Calculated properties

Crystal & Symmetry & System & Functional & Remark & Result \\
\hline
quartz (SiO$_2$) & P3$_2$21 & complex of Hf on the Si site and Hf on the Si site, charge +1, spin 1/2, about C1 symmetry, nucleus: O with 1 Si at 1.62 Å and 1 Hf at 1.93 Å, 2.47 Å from the atom with the most spin & r2SCAN on HSE06 geometries & in a test radical the isotropic part was over 25% off the all-electron value & ¹⁷O hyperfine coupling (A$_{xx}$ + A$_{yy}$ + A$_{zz}$)/3 -25.3 MHz; electron–nuclear dipolar coupling constant T for ¹⁷O (A∥ = A$_{iso}$ + 2T) -16.4 MHz \\
alpha-Al$_2$O$_3$ & R$\bar{3}$c & Pt on the Al site, charge -1, spin 1, about C3 symmetry, nucleus: O with 3 Al at 1.81 to 1.95 Å and 1 Pt at 2.22 Å, 2.22 Å from the atom with the most spin, mean of 3 alike & DD-PBE0 on HSE06 geometries & - & ¹⁷O hyperfine coupling (A$_{xx}$ + A$_{yy}$ + A$_{zz}$)/3 -40.2 MHz; electron–nuclear dipolar coupling constant T for ¹⁷O (A∥ = A$_{iso}$ + 2T) -9.09 MHz; C$_Q$(¹⁷O) 2.22 MHz; site spin magnetisation (Voronoi-cell integration) 0.101 electrons \\
MgO & Fm-3m & N on O's site next to Na on Mg's site, charge -1, spin 1/2, about C4v symmetry, nucleus: O with 6 Mg at 2.09 to 2.14 Å, 2.94 Å from the atom with the most spin, mean of 4 alike & DD-PBE0 on HSE06 geometries & - & ¹⁷O hyperfine coupling (A$_{xx}$ + A$_{yy}$ + A$_{zz}$)/3 -5.07 MHz; electron–nuclear dipolar coupling constant T for ¹⁷O (A∥ = A$_{iso}$ + 2T) -2.85 MHz; C$_Q$(¹⁷O) -0.15 MHz; site spin magnetisation (Voronoi-cell integration) 0.014 electrons \\
baddeleyite (ZrO$_2$) & - & Ga on the Zr site, charge +2, spin 3/2, about C1 symmetry, nucleus: O with 1 Ga at 2.17 Å and 2 Zr at 2.29 to 2.36 Å, with the most spin & HSE06 & a lower, rearranged state exists & ¹⁷O hyperfine coupling (A$_{xx}$ + A$_{yy}$ + A$_{zz}$)/3 -17.4 MHz; electron–nuclear dipolar coupling constant T for ¹⁷O (A∥ = A$_{iso}$ + 2T) -42.6 MHz; C$_Q$(¹⁷O) -14.1 MHz; nuclear quadrupole coupling asymmetry η 0.20; site spin magnetisation (Voronoi-cell integration) 0.929 electrons; s-orbital spin population in the atom's PAW sphere 0.013 electrons \\
tetragonal rutile SnO$_2$ & - & Tc on the Sn site, charge 0, spin 3/2, about D2h symmetry, nucleus: O with 1 Tc at 2.03 Å and 2 Sn at 2.07 Å, 2.03 Å from the atom with the most spin, mean of 2 alike & DD-PBE0 on HSE06 geometries & - & ¹⁷O hyperfine coupling (A$_{xx}$ + A$_{yy}$ + A$_{zz}$)/3 1.17 MHz; electron–nuclear dipolar coupling constant T for ¹⁷O (A∥ = A$_{iso}$ + 2T) -2.40 MHz; C$_Q$(¹⁷O) 6.41 MHz; site spin magnetisation (Voronoi-cell integration) 0.070 electrons \\
β-Ga2O3 & C2/m & Re on Ga's site, charge +1, spin 3/2, on the Ga site with 6 O at a mean 2.00 Å, about Cs symmetry, nucleus: O with 2 Ga at 1.85 Å and 1 Re at 2.00 Å, 2.0 Å from the atom with the most spin & PBEsol on HSE06 geometries & - & ¹⁷O hyperfine coupling (A$_{xx}$ + A$_{yy}$ + A$_{zz}$)/3 0.09 MHz; electron–nuclear dipolar coupling constant T for ¹⁷O (A∥ = A$_{iso}$ + 2T) -3.49 MHz; C$_Q$(¹⁷O) 6.00 MHz; site spin magnetisation (Voronoi-cell integration) 0.135 electrons \\
monoclinic HfO$_2$ & P2$_1$/c & Ir on the Hf site, charge +2, spin 3/2, about C1 symmetry, nucleus: O with 1 Ir at 1.86 Å and 2 Hf at 2.17 to 2.23 Å, 1.86 Å from the atom with the most spin & HSE06 & the ground state is unsure & ¹⁷O hyperfine coupling (A$_{xx}$ + A$_{yy}$ + A$_{zz}$)/3 -8.85 MHz; electron–nuclear dipolar coupling constant T for ¹⁷O (A∥ = A$_{iso}$ + 2T) 8.66 MHz; C$_Q$(¹⁷O) -5.41 MHz; nuclear quadrupole coupling asymmetry η 0.11; site spin magnetisation (Voronoi-cell integration) 0.291 electrons; s-orbital spin population in the atom's PAW sphere 0.005 electrons \\
wurtzite ZnO & P63mc & Ag on Zn's site next to a vacancy of O, charge 0, spin 1/2, about Cs symmetry, nucleus: O with 4 Zn at 1.93 to 1.99 Å, 3.13 Å from the atom with the most spin & HSE06 & this charge is never the stable one & ¹⁷O hyperfine coupling (A$_{xx}$ + A$_{yy}$ + A$_{zz}$)/3 -15.7 MHz; electron–nuclear dipolar coupling constant T for ¹⁷O (A∥ = A$_{iso}$ + 2T) -5.62 MHz; C$_Q$(¹⁷O) -0.90 MHz; nuclear quadrupole coupling asymmetry η 0.01; site spin magnetisation (Voronoi-cell integration) 0.034 electrons; s-orbital spin population in the atom's PAW sphere 0.002 electrons \\
rutile TiO2 & P42/mnm & Tc on Ti's site, charge -2, spin 3/2, about Cs symmetry, nucleus: O with 3 Ti at 1.87 to 2.03 Å, 4.58 Å from the atom with the most spin & DD-PBE0 on HSE06 geometries & this charge is never the stable one & ¹⁷O hyperfine coupling (A$_{xx}$ + A$_{yy}$ + A$_{zz}$)/3 1.89 MHz; electron–nuclear dipolar coupling constant T for ¹⁷O (A∥ = A$_{iso}$ + 2T) -0.93 MHz; site spin magnetisation (Voronoi-cell integration) 0.013 electrons \\
cubic Y$_2$O$_3$ & Ia$\bar{3}$ & Fe on the Y site, charge +1, spin 2, on the Y site with 6 O at a mean 2.28 Å, about Ci symmetry, nucleus: O with 1 Fe at 1.94 Å and 3 Y at 2.39 to 2.42 Å, 1.94 Å from the atom with the most spin, mean of 2 alike & DD-PBE0 on HSE06 geometries & - & ¹⁷O hyperfine coupling (A$_{xx}$ + A$_{yy}$ + A$_{zz}$)/3 -4.55 MHz; electron–nuclear dipolar coupling constant T for ¹⁷O (A∥ = A$_{iso}$ + 2T) 3.86 MHz; C$_Q$(¹⁷O) -5.83 MHz; site spin magnetisation (Voronoi-cell integration) -0.008 electrons \\
HfZrO4 & Pc & Al on Zr's site next to Y on Hf's site, polar orthorhombic phase, Hf and Zr in alternate (001) planes, charge -1, spin 1/2, about C1 symmetry, nucleus: O with 2 Zr at 2.02 to 2.26 Å and 1 Hf at 2.14 Å, 2.59 Å from the atom with the most spin & PBEsol on HSE06 geometries & this charge is never the stable one & ¹⁷O hyperfine coupling (A$_{xx}$ + A$_{yy}$ + A$_{zz}$)/3 -9.87 MHz; electron–nuclear dipolar coupling constant T for ¹⁷O (A∥ = A$_{iso}$ + 2T) -18.1 MHz; C$_Q$(¹⁷O) 1.67 MHz; site spin magnetisation (Voronoi-cell integration) 0.115 electrons \\
zircon-type HfSiO$_4$ & - & complex of P on the Si site and Y on the Hf site, charge +1, spin 1/2, about Cs symmetry, nucleus: O with 1 Si at 1.60 Å and 2 Hf at 2.13 to 2.29 Å, 2.67 Å from the atom with the most spin, mean of 2 alike & r2SCAN on HSE06 geometries & in a test radical the isotropic part was over 25% off the all-electron value & ¹⁷O hyperfine coupling (A$_{xx}$ + A$_{yy}$ + A$_{zz}$)/3 -5.52 MHz; electron–nuclear dipolar coupling constant T for ¹⁷O (A∥ = A$_{iso}$ + 2T) -9.92 MHz \\
zircon-type ZrSiO$_4$ & - & Al on the Si site, charge +1, spin 1, about C2 symmetry, nucleus: O with 1 Si at 1.63 Å and 2 Zr at 2.12 to 2.34 Å, 2.79 Å from the atom with the most spin, mean of 2 alike & r2SCAN on HSE06 geometries & a lower, rearranged state exists; in a test radical the isotropic part was over 25% off the all-electron value & ¹⁷O hyperfine coupling (A$_{xx}$ + A$_{yy}$ + A$_{zz}$)/3 -3.39 MHz; electron–nuclear dipolar coupling constant T for ¹⁷O (A∥ = A$_{iso}$ + 2T) -3.66 MHz \\
tetragonal SrTiO3 & I4/mcm & Os on Ti's site, charge -1, spin 1/2, about C4h symmetry, nucleus: O with 1 Ti at 1.90 Å, 1 Os at 1.99 Å and 2 Sr at 2.70 Å, 1.99 Å from the atom with the most spin, mean of 4 alike & PBEsol on HSE06 geometries & some of the distortion may be the host's own & ¹⁷O hyperfine coupling (A$_{xx}$ + A$_{yy}$ + A$_{zz}$)/3 0.38 MHz; electron–nuclear dipolar coupling constant T for ¹⁷O (A∥ = A$_{iso}$ + 2T) -7.70 MHz; C$_Q$(¹⁷O) -2.92 MHz; site spin magnetisation (Voronoi-cell integration) 0.066 electrons \\
alpha-quartz GeO$_2$ & P3$_1$21 & Mg on the Ge site, charge +1, spin 3/2, about C2 symmetry, nucleus: O with 1 Ge at 1.75 Å and 1 Mg at 1.90 Å, 3.06 Å from the atom with the most spin, mean of 2 alike & DD-PBE0 on HSE06 geometries & a lower, rearranged state exists; the ground state is unsure & ¹⁷O hyperfine coupling (A$_{xx}$ + A$_{yy}$ + A$_{zz}$)/3 -12.8 MHz; electron–nuclear dipolar coupling constant T for ¹⁷O (A∥ = A$_{iso}$ + 2T) -25.7 MHz; C$_Q$(¹⁷O) 7.89 MHz; site spin magnetisation (Voronoi-cell integration) 0.501 electrons \\